{"formula": "orthorhombic HgPb₂Cl₆", "sg": "No. 58", "xc": "r2SCAN+rVV10", "mean Bader basin volume (Pb) [Å³]": 24.5, "mean Bader basin volume (Hg) [Å³]": 19.9, "mean Bader basin volume (Cl) [Å³]": 33.2}
{"formula": "Tl4Dy3TmS8", "sg": "R-3m", "xc": "r2SCAN+rVV10", "mean Bader basin volume (Tl) [Å³]": 29.1, "mean Bader basin volume (Dy) [Å³]": 15.6, "mean Bader basin volume (Tm) [Å³]": 14.5, "mean Bader basin volume (S) [Å³]": 28.7}